First-principles data

[r²SCAN] HfZr2Rh (space group Cmcm) (remark: metallic, and in good metals electrons carry most of the heat): Pugh's ductility index (B/G) = 2.97, compressional wave velocity = 4.18 km/s, shear-wave speed c_s = 2.01 km/s, mean acoustic wave velocity = 2.26 km/s, Debye temperature = 246 K, minimum lattice thermal conductivity κ_min = 0.61 W/mK
[r²SCAN] Ca2Pt2Ga (space group Immm): real part of the dielectric function at 633 nm = -0.40, absorptive part ε_2 of the complex permittivity for 633 nm light = 7.3
[r²SCAN] orthorhombic Ba-Pt-Au compound Ba3PtAu2 (space group Cmmm): Ba 5d contribution to N(E_F) in states per eV per Ba atom = 0.72, Pt 5d contribution to N(E_F) in states per eV per Pt atom = 0.12, Au 5d contribution to N(E_F) in states per eV per Au atom = 0.036
[r²SCAN] orthorhombic Sc-Pd-Cu compound ScPd3Cu2 (space group Cmmm): cell volume per atom = 14.5 Å^3/atom
[r²SCAN+U shifted to the HSE06 gap] rhombohedral scandium indium chromium oxide (ScIn2CrO6) (space group R3): E_onset (direct absorption, α = 1/μm) = 4.34 eV, theoretical absorption onset relative to the band gap = 0.75 eV, E_onset (direct absorption, α = 10/μm) = 4.92 eV, direct-transition absorption coefficient α(589 nm) = 0.00 per μm, theoretical maximum power conversion efficiency of a 0.5 μm thick solar cell from direct absorption = 0.0 %
[r²SCAN] La2NiIr4Si3 (space group P-4m2): volume scaling exponent of the magnetic moment = 3.14, bulk modulus −V(∂P/∂V) = 176 GPa
[r²SCAN] NaLa4AuO8 (space group Cmmm): theoretical smallest direct gap = 2.46 eV, theoretical E_gap with SO coupling = 2.44 eV
[r²SCAN shifted to the HSE06 gap + spin-orbit coupling] monoclinic Pb3Se2I2 (space group C2/m): n_∞ = 3.30, ε_∞ = 10.9, index of refraction n for 589 nm light = 4.11, birefringence Δn at long wavelengths = 0.383, birefringence at 589 nm = 0.693, E_onset (direct absorption, α = 1/μm) = 1.15 eV
[r²SCAN] tetragonal Ti-Ta-Fe compound TiTaFe2 (space group P4/mmm): cell volume per atom = 13.8 Å^3/atom
[r²SCAN] monoclinic Zr-Pd-In compound ZrPd8In2 (space group C2/m): Zr 4d contribution to N(E_F) in states per eV per Zr atom = 0.74, Pd 4d contribution to N(E_F) in states per eV per Pd atom = 0.27, In 5s contribution to N(E_F) in states per eV per In atom = 0.11, In 5p contribution to N(E_F) in states per eV per In atom = 0.39
[r²SCAN] SrI2-type CaCl2: Pugh's ductility index (B/G) = 2.04, compressional wave velocity = 4.96 km/s, shear-wave speed c_s = 2.70 km/s, mean acoustic wave velocity = 3.01 km/s, Debye temperature = 307 K, minimum lattice thermal conductivity κ_min = 0.67 W/mK
[r²SCAN] orthorhombic Ca-Pt-In compound Ca3Pt2In (space group Immm): worst-axis ρ_0λ = 22.3 ×10⁻¹⁶ Ω m²
[r²SCAN] KCON5 (space group P21/c): average partial charge on potassium by Bader partitioning = 0.89 e, average partial charge on carbon by Bader partitioning = 1.48 e, average partial charge on oxygen by Bader partitioning = -0.64 e, average partial charge on nitrogen by Bader partitioning = -0.35 e
[r²SCAN] orthorhombic Ti-Zn-Al compound Ti2Zn3Al3 (space group Pmmm): enthalpy of formation = -0.40 eV atom⁻¹
[r²SCAN+U] RbBaNpO4 (space group I4mm): modulus of the barium nuclear quadrupole coupling e²Qq/h = 44.5 MHz, highest Ba NQR frequency = 22.3 MHz
[r²SCAN+rVV10] BaSr2AgCl8 (space group P-1): theoretical energy band gap = 0.67 eV